Simulation summary

Within r2SCAN+U, CaNpO4 (space group Cmmm) is found to have a computed direct band gap of 2.10 eV. TlPS$_{4}$ (space group I$\bar{4}$) was studied in DD-r2SCANH with spin-orbit coupling, where its DD-r2SCANH minimum direct gap minus fundamental gap equals 0.00 eV. BiAsO$_{3}$ (space group P2$_{1}$/c) was studied in r2SCAN+D4, where its lowest zone-center optical phonon frequency equals 39 cm⁻¹, its ω$_{max}$(Γ) with LO–TO splitting equals 762 cm⁻¹ and its minimum principal static dielectric constant ε$_{s}$,min equals 11.33. Within r²SCAN, the (001) surface of BeSbAs (space group P41212) is found to have a γ$_{surf}$ of 0.49 J/m2. Within r2SCANh, NaMg$_{5}$CdInO$_{8}$ (space group Immm) is found to have a net spin moment of 0.00 μB per atom. sodium aurate (space group P2$_{1}$/c) was studied in r²SCAN, where its mass per unit volume equals 7.91 g/cm³, its energy above the convex hull of competing phases equals -132 meV per atom and its cohesive energy E$_{c}$ equals 3.43 eV/atom. The (041) surface of MnCo3 (space group Cmmm) was studied in r²SCAN, where its WF equals 4.80 eV. Within Boltzmann equation in r2SCAN+rVV10, with Hg's mass set to 65.4, MgHgZn$_{2}$Se$_{4}$ (space group I$\bar{4}$2m) (temperature: 300, mass of: Hg, mass: 65.4) is found to have a Tr(κ$_{ph}$)/3 at T = 300 K from the phonon Boltzmann equation at the r2SCAN level, with one atomic species assigned a different mass of 3.83 W m⁻¹ K⁻¹, a largest principal value of the r2SCAN BTE lattice thermal conductivity tensor at 300 K with the mass of one element artificially altered of 4.15 W m⁻¹ K⁻¹, a lattice thermal conductivity along the least conductive direction at 300 K (BTE, r2SCAN, one element's atomic mass modified) of 3.19 W m⁻¹ K⁻¹, a κ$_{lat}$ anisotropy ratio (max/min) at 300 K from the r2SCAN phonon BTE with mass substitution on a single element of 1.30, a r2SCAN BTE isotope-pure κ$_{ph}$ at T = 300 K, averaged over directions, with one element assigned a different mass of 3.90 W m⁻¹ K⁻¹ and a mean relative phonon linewidth at 300 K (BTE, r2SCAN, one element's mass changed) of 1.86 %.